At the PBEsol level, a single Sb adatom on Si(111), with one H on each top Si atom (remark: the same calculation in r2SCAN+rVV10 missed its lab check on barriers; it has partly or wholly broken a bond of the surface) shows an activation energy for adatom hopping along the easiest direction of 1.190 eV.
According to PBEsol, a single Ir adatom on Al(111) with both in-plane lattice constants reduced by 1.5% (remark: not checked against measurements) has an activation energy for adatom hopping along the easiest direction of 0.248 eV and an energy barrier for the exchange mechanism with a surface atom of 0.553 eV.
At the PBEsol level, S_1 on Cu(100) (remark: the same calculation in r2SCAN+rVV10 missed its lab check on barriers) shows an activation energy for adatom hopping along the easiest direction of 0.988 eV.
At the r2SCAN+rVV10 level, one Cu atom coadsorbed with 0.25 monolayer of I on Pt(111) (remark: not checked against measurements; the program warned about an electronic state; the slab's magnetism may be an artefact; the added element's arrangement is assumed) shows an activation energy for adatom hopping along the easiest direction of 0.381 eV.
According to RPBE, a single S adatom on bare CoSi2(111), ending in a Si-Co-Si trilayer (remark: the same calculation in r2SCAN+rVV10 missed its lab check on barriers) has an activation energy for adatom hopping along the easiest direction of 0.395 eV.
According to r2SCAN+rVV10, a lone palladium adatom on otherwise adsorbate-free β-Mo2N(001) (remark: this method missed its lab check on barriers; the slab's magnetism may be an artefact) has an activation energy for adatom hopping along the easiest direction of 1.311 eV and an adatom migration barrier for hopping in the second most favorable direction of 1.325 eV.
At the PBEsol level, a single Au adatom on a WS2 monolayer (remark: the same calculation in r2SCAN+rVV10 missed its lab check on barriers) shows an activation energy for adatom hopping along the easiest direction of 0.008 eV.
At the RPBE level, an isolated W adatom on Mo(110) with 25% Pb in the top layer (remark: not checked against measurements; the adatom is metastable, as it's lower once it enters or rearranges the surface; the added element's arrangement is assumed) shows an activation energy for adatom hopping along the easiest direction of 1.771 eV and an energy barrier for the exchange mechanism with a surface atom of 1.457 eV.